Simulation summary

Cs3Rb2CuSb2 (space group R-3m), +3% shear, axes [0001] and [11-20] by DFT-PBEsol → E_strain 0.492 meV/atom, shear component of the stress tensor 0.131 GPa
CaMg5P4 (space group P-3m1), +2.4% biaxial strain in the (0001) plane by DFT-HSE06 → V/N 21.1 Å³/atom
PtPdAgAl (space group P4mm) by PET-OMat-S (machine-learned potential) (remark: without LO-TO splitting) → top zone-centre optical mode 333 1/cm
RbHS (space group R3m), external pressure of 3 GPa by r2SCAN+D3(BJ) (remark: without LO-TO splitting) → top zone-centre optical mode 2714 1/cm